Formula  System  Functional  Remark  Energy of mixing from CoCl2 and CoI2 as such sheets [meV/atom]
CoICl  2D sheet  optB86b-vdW  doubtful: it includes the strain energy of another functional's geometry  -7.542